BEEF-vdW run on Zn2SiS4 [Fd-3m, #227] finished: mean electron effective mass = 0.16 electron masses
MACE-MPA-0 (machine-learned potential) run on ScInSe2 [P6_3/mmc, #194] finished: elastic constant C44 = 21.12 GPa, Poisson's ratio (Hill average) = 0.221, longitudinal speed of sound in a polycrystal = 3.589 km/s, transverse speed of sound in a polycrystal = 2.149 km/s, elastic Debye temperature = 239.1 K